DFT-PBEsol gives NbAg3SeTe3 [R3m] (Cm ordered phase, 50% dissimilar pairs) a cell volume per atom of 30.3 Å^3/atom.
DFT-PBEsol gives TaNi2Al5 [I4/mmm] a cell volume per atom of 13.7 Å^3/atom.
PET-OMat-S+D3(BJ) (machine-learned potential) predicts that Sn2La2O7 [Fd-3m] has a cell volume per atom of 14.1 Å^3/atom.
rev-vdW-DF2 gives Ga2In4Se5S [P3m1] a cell volume per atom of 27.6 Å^3/atom.